Computed values

LAK on r²SCAN geometries run on amorphous In-Ga-Zn-O (In:Ga:Zn = 1:2:1), Ga atom (bonded to 4 O; 2.55 Å from the defect) at interstitial H (charge -1; as H on metal; nearest metals Zn at 1.7 Å, Ga at 1.9 Å, Zn at 2.4 Å, Ga at 2.5 Å and In at 3.4 Å) (remark: such values missed their lab check; a learned potential made the glass; usually not the lowest form at this charge) finished: gallium-71 quadrupolar coupling C_Q = 17.3 MHz
r2SCAN meta-GGA run on ceria (CeO2) (Fm-3m), Cr on Ce's site finished: Cr–O nearest-neighbour bond length for charge +2 = 1.67 Å, distance of the Cr atom from the lattice site, charge +2 = 0.00 Å, Cr–O nearest-neighbour bond length for charge 0 = 1.78 Å, distance of the Cr atom from the lattice site, charge 0 = 0.69 Å